DFT results

Calculations on the reaction O-H* + HfCp2Cl2 → O-Hf(C5H5)2Cl* + HCl (HfCp2Cl2 = dichlorobis(cyclopentadienyl)hafnium) at a full inhibitor layer of acetic acid (bound by AcOH + OH* → C2H3O2* + H2O; 3.4 per nm²) on amorphous SiO2 with 4.1 OH per nm² (1.45 nm² cell) with HSE06-D3(BJ)//r2SCAN+rVV10 (remark: not checked against measurements; a spectator ligand has slipped on or left its metal; one patch of a glass that a learned potential made; the slab has a lower form) yield a ΔE$_{rxn}$ (separated reactants → adsorbed products) of 1.03 eV and a ΔE$_{rxn}$ (separated reactants → separated products) of 1.41 eV.
With r2SCAN+rVV10, we obtain for the reaction [C2H3O2]* + AlMe3 → Me* + [C2H3O2]AlMe2* (AlMe3 = trimethylaluminium) at a full inhibitor layer of acetic acid (bound by AcOH → C2H3O2* + ½ H2; 7.6 per nm²) on bare Ru(0001) (1.57 nm² cell) (remark: not checked against measurements; a chelated product may be lower) a ΔE$_{rxn}$ (separated reactants → adsorbed products) of -0.75 eV.
Calculations on CH$_{2}$* + O* -> CH* + OH* on Mo (111) with rev-vdW-DF2 (remark: not checked against measurements) yield a ΔE$_{r}$ (each adsorbed species calculated separately) of 0.12 eV.
With r2SCAN+rVV10//rev-vdW-DF2, we obtain for the reaction RhF3* → RhF2* + F* on Rh(111) (remark: this method puts whole depositions too far uphill; the slab's lower magnetic state isn't used) a ΔE$_{r}$ (each adsorbed species calculated separately) of -0.18 eV.